amorphous Ga-Zn oxide (Ga:Zn = 1:1), O atom (of those within 4 Å) whose 1s level changes most at an O vacancy (charge +2) by r²SCAN with half a core hole (remark: such values missed their lab check; a learned potential made the glass; most sites include a lasting rearrangement of the glass) => O K-edge XANES onset energy shift with respect to the same atom in the defect-free host, 36-site average -0.03 eV, lowest value over 36 sites of the oxygen K-edge X-ray absorption onset shift, referenced to the same atom without the defect -0.99 eV, maximum signed shift among 36 sites of the O K-edge NEXAFS onset from that of the same atom in the defect-free cell 1.16 eV, spread (1 s.d.) of the X-ray absorption onset shift at the oxygen K edge among 36 sites 0.47 eV, O K-edge XAS onset shift vs. the same atom without the defect (mean of the 12 sites with 2 Ga and 1 Zn nearest neighbors) -0.08 eV, O K-edge XAS onset shift vs. the same atom without the defect (mean of the 3 sites with 2 Ga and 2 Zn nearest neighbors) 0.26 eV
non-crystalline In–Ga–Zn oxide with [In]:[Ga]:[Zn] = 1:3:2, O atom (of a hydroxyl; neighbours Ga at 1.88 Å (which has 5 O), Zn at 1.96 Å (4 O); H at 1.002 Å; 1.0 Å from the defect) at interstitial H (charge +1; as a hydroxyl; nearest metals Zn at 2.3 Å, Ga at 2.3 Å, Zn at 2.8 Å, Ga at 2.9 Å and Ga at 3.0 Å) by LAK with a full core hole on r²SCAN geometries (remark: such values missed their lab check; a learned potential made the glass; includes a lasting rearrangement of the glass) => O K-edge onset energy relative to that of the same atom in the defect-free cell 1.23 eV, O K-edge XAS centroid shift vs. the same atom in the defect-free structure 0.79 eV
amorphous In-Zn-O with In:Zn = 1:2, O atom (neighbours Zn at 2.02 Å (which has 4 O), In at 2.12 Å (5 O), Zn at 2.16 Å (5 O), In at 2.19 Å (4 O); 2.85 Å from the defect) at an O vacancy (charge 0; the missing O was bonded to 2 In and 1 Zn; nearest metals Zn at 1.6 Å, In at 1.7 Å, In at 1.8 Å, In at 3.3 Å and Zn at 3.6 Å) by r²SCAN with half a core hole (remark: such values missed their lab check; a learned potential made the glass) => O K-edge onset energy relative to that of the same atom in the defect-free cell -0.56 eV, O K-edge XAS centroid shift vs. the same atom in the defect-free structure -0.19 eV
amorphous In-Ga-O with In:Ga = 1:2, O atom (neighbours Ga at 1.84 Å (which has 4 O), Ga at 1.91 Å (4 O), Ga at 1.94 Å (3 O); 2.43 Å from the defect) at an O vacancy (charge 0; the missing O was bonded to 2 In and 1 Ga; nearest metals Ga at 1.4 Å, In at 2.1 Å, In at 2.5 Å, Ga at 2.9 Å and Ga at 3.3 Å) by LAK with a full core hole on r²SCAN geometries (remark: such values missed their lab check; a learned potential made the glass) => O K-edge onset energy relative to that of the same atom in the defect-free cell 0.33 eV, O K-edge XAS centroid shift vs. the same atom in the defect-free structure -0.21 eV
amorphous In-Ga-Zn oxide (In:Ga:Zn = 2:1:3), hydroxyl's O at interstitial H (charge +1) by r²SCAN with half a core hole (remark: such values missed their lab check; a learned potential made the glass; some sites include a lasting rearrangement of the glass) => O K-edge XAS onset shift versus the same atom in the defect-free cell, averaged over 5 sites with 1 In, 1 Ga and 1 Zn neighbours 1.86 eV, O K-edge XAS onset shift vs. the same atom without the defect (mean of the 5 sites with 1 In and 2 Zn nearest neighbors) 2.07 eV, O K-edge XAS onset shift versus the same atom in the defect-free cell, averaged over 5 sites with 3 Zn neighbours 2.30 eV, ⟨ΔE_centroid⟩ (O K-edge XAS, same atom with defect minus without, mean over 29 sites) 1.42 eV, change in centroid energy of an atom's O K-edge absorption on introducing the defect, lowest of 29 sites 0.72 eV, ΔE_centroid (O K-edge XAS, same atom with defect minus without, max over 29 sites) 1.84 eV
amorphous In-Ga-O with In:Ga = 1:1, O atom (of a hydroxyl; neighbours In at 2.16 Å (which has 5 O), In at 2.36 Å (6 O); H at 0.976 Å; 0.98 Å from the defect) at interstitial H (charge +1; as a hydroxyl; nearest metals In at 2.6 Å, In at 2.6 Å, In at 3.0 Å, In at 3.4 Å and In at 3.4 Å) by r²SCAN with half a core hole (remark: such values missed their lab check; a learned potential made the glass) => O K-edge onset energy relative to that of the same atom in the defect-free cell 2.36 eV, O K-edge XAS centroid shift vs. the same atom in the defect-free structure 1.17 eV
amorphous Ga-Zn-O with Ga:Zn = 1:5, O atom (neighbours Ga at 1.87 Å (which has 4 O), Zn at 1.96 Å (4 O), Zn at 2.02 Å (3 O), Zn at 2.26 Å (4 O); 2.62 Å from the defect) at an O vacancy (charge 0; the missing O was bonded to 1 Ga and 2 Zn; nearest metals Ga at 1.5 Å, Zn at 1.5 Å, Zn at 1.8 Å, Ga at 3.1 Å and Zn at 3.2 Å) by r²SCAN with a full core hole (remark: such values missed their lab check; a learned potential made the glass) => O K-edge onset energy relative to that of the same atom in the defect-free cell -0.09 eV, O K-edge XAS centroid shift vs. the same atom in the defect-free structure -0.14 eV
amorphous InGaZnO4, O atom (neighbours Ga at 1.87 Å (which has 5 O), In at 1.99 Å (5 O), In at 2.17 Å (6 O); 2.56 Å from the defect) at an O vacancy (charge +2; the missing O was bonded to 2 In and 2 Ga; nearest metals In at 2.2 Å, Ga at 2.3 Å, Ga at 2.4 Å, In at 2.7 Å and Ga at 3.3 Å) by r²SCAN with a full core hole (remark: such values missed their lab check; a learned potential made the glass) => O K-edge onset energy relative to that of the same atom in the defect-free cell -0.81 eV, O K-edge XAS centroid shift vs. the same atom in the defect-free structure -0.09 eV
amorphous In-Ga oxide (In:Ga = 1:5), O atom (of a hydroxyl; neighbours Ga at 1.90 Å (which has 4 O), In at 2.27 Å (6 O), In at 2.35 Å (6 O); H at 0.972 Å; 0.97 Å from the defect) at interstitial H (charge +1; as a hydroxyl; nearest metals Ga at 2.3 Å, In at 2.6 Å, Ga at 2.7 Å, In at 2.9 Å and In at 2.9 Å) by LAK with a full core hole on r²SCAN geometries (remark: such values missed their lab check; a learned potential made the glass) => O K-edge onset energy relative to that of the same atom in the defect-free cell 2.14 eV, O K-edge XAS centroid shift vs. the same atom in the defect-free structure 0.97 eV
amorphous Ga-Zn-O with Ga:Zn = 5:1, O atom (neighbours Ga at 1.85 Å (which has 4 O), Ga at 1.90 Å (4 O), Ga at 1.94 Å (3 O); 2.88 Å from the defect) at an O vacancy (charge 0; the missing O was bonded to 2 Ga and 1 Zn; nearest metals Ga at 1.6 Å, Ga at 1.7 Å, Zn at 2.6 Å, Ga at 3.0 Å and Ga at 3.3 Å) by r²SCAN with half a core hole (remark: such values missed their lab check; a learned potential made the glass) => O K-edge onset energy relative to that of the same atom in the defect-free cell -0.39 eV, O K-edge XAS centroid shift vs. the same atom in the defect-free structure -0.03 eV